Simulation summary

Compound & Symmetry & Functional & Result \\
\hline
ZrRuTe & F-43m & r2SCAN & density 8.53 g/cm³; energy relative to competing phases -53 meV/atom; atomisation energy per atom 5.58 eV per atom \\
Hg$_2$AsF$_6$ & P321, no. 150 & r2SCAN+rVV10 & modulus of rigidity 4 GPa; elastic modulus (E) 11 GPa \\